Computed values

pristine InP(110), etch step HCl(g) → Cl (on 1 In) + H (on 1 P) (HCl splitting its H-Cl bond, starting over In and P), in-plane cell area of 1.47 nm²; r2SCAN+rVV10 (remark: charges from the smooth valence density); q_Bader summed over the atoms from the gas (adsorbed product state): -1.04 e
zb-ZnO:Sc with Sc on 12.5% of cation sites and compensating cation vacancies on 6.25%, no applied stress, one SQS realization with cell contents Zn39Sc6O48; r2SCAN+rVV10; average AIM (Bader) charge of Zn: 1.28 e; average AIM (Bader) charge of Sc: 2.05 e; average AIM (Bader) charge of O: -1.29 e
Ti_6 supported on CH3-passivated Si(111), every top-layer Si atom capped by a single CH3; r2SCAN+rVV10 (remark: this method missed its lab check; reactions weren't searched for, so a lower one may exist); ΔE (surface-bond-breaking vs lowest-energy intact configuration): -7.90 eV
reaction AlH3(N(CH3)3)* → AlH2(N(CH3)3)* + H* on Al/Ir-terminated IrAl(110) precovered with 3.9 Al per nm², A = 1.02 nm²; harmonic transition-state theory on rev-vdW-DF2 (remark: this method missed its lab check on clean surfaces' barriers; the surface itself rearranges; the barrier may be far too high, as the path may not begin at the reactant's lowest pose; the saddle has no imaginary mode on a rigid slab; an earlier saddle may be higher; may be too fast, as any rise to the separated fragments isn't counted); decadic logarithm of the forward rate coefficient in s⁻¹ at 200 °C: 11.0; decadic logarithm of the forward rate coefficient in s⁻¹ at 300 °C: 11.5; decadic logarithm of the forward rate coefficient in s⁻¹ at 400 °C: 11.9
H added to a regular As-As bond near the interface of Al2O3 on the As-terminated (001) face of In0.5Ga0.5As, 1.2 Å from interface 2 on the In0.5Ga0.5As side, bottom As-terminated In0.5Ga0.5As(001) surface in contact with Al2O3; DFT-HSE06 (remark: one site in one model; this method missed its lab check); one third of the trace of the 75As hyperfine tensor A, atom with the most spin, charge state 0: 113.8 MHz
HPO4²⁻ binding to [Mo(H2O)6]³⁺ in water to give [Mo(HPO4)(H2O)5]⁺ with release of H2O, ligand, in any protonation state: phosphate; ωB97M-V/C-PCM//B3LYP-D4 with no outer waters (remark: the same calculation in ωB97M-V/SMD missed its lab check); common logarithm of the equilibrium binding constant at 25 °C: 38.6
gas-phase formation of WO2(CH3)2 and Al(CH3)2Cl from WO2(CH3)Cl and Al(CH3)3 via ligand exchange; ωB97X-D3(BJ); entropy of the singlet transition state relative to the separated reactants at 298 K and 1 bar: -198.4 J/(mol K); zero-point energy correction to the activation enthalpy from separated reactants (singlet pathway): 10.6 kJ/mol
the reaction Ru(CH3)Cp(CO)2* → Ru(CH3)(CO)2* + (Cp)* on Ru(0001) precovered with 10.1 O per nm², 1.59 nm² cell; rev-vdW-DF2 (remark: DFT didn't follow the whole path); Ru–C distance in the transition state, breaking bond: 3.30 Å; TS imaginary mode frequency with a frozen slab (absolute value): 75 cm-1; q_ads(TS), net Bader charge: 0.71 e; change in forward activation energy on including zero-point energy: -0.04 eV
Ga2O3 with an amorphous structure, O atom (bonded to 3 Ga; 3.61 Å from the defect) at an O vacancy holding one H (charge +1; as H on metal; the missing O was bonded to 3 Ga; nearest metals Ga at 1.8 Å, Ga at 2.1 Å, Ga at 2.4 Å, Ga at 3.2 Å and Ga at 3.5 Å); LAK on r2SCAN geometries (remark: such values missed their lab check; a learned potential made the glass); oxygen-17 quadrupolar coupling C_Q: 5.95 MHz
transition state 1 of the Si(OH)3-NHSiH3 + HF2⁻ reaction in water (Si-N cleavage, silicon nitride cluster model), 1 further explicit water, etchant at 1 mol/L, associative path; at this point: Si-F forms; B3LYP-D4/C-PCM; internuclear distance of the scissile Si–N bond to the leaving group: 1.715 Å; imaginary frequency magnitude: 108 cm-1; forming Si–F bond distance: 2.168 Å; angle θ between the incipient bond and the bond to the leaving group (LG): 81 degrees
amorphous In-Ga-Zn oxide (In:Ga:Zn = 1:1:4), O atom (bonded to 1 Ga and 2 Zn; 3.33 Å from the defect) at an O vacancy (charge 0; the missing O was bonded to 4 Zn; nearest metals Zn at 1.6 Å, Zn at 1.9 Å, Zn at 1.9 Å, Zn at 3.0 Å and In at 3.6 Å); DFT-r2SCAN (remark: such values missed their lab check; a learned potential made the glass); oxygen-17 quadrupolar coupling C_Q: 4.46 MHz; η (EFG): 0.23
Ir(111), with a quarter layer of O in fcc hollows (2×2), C atom (bonded to H, 2 C and Ir, and to Ir of the surface) of intact adsorbed (1,5-cyclooctadiene)(ethylcyclopentadienyl)iridium, coverage 0.98 per nm²; r2SCAN ΔSCF on r2SCAN+rVV10 geometries (remark: its lab check passed, but had no case like this); BE(C 1s) relative to the Fermi edge with single-line experimental calibration: 284.79 eV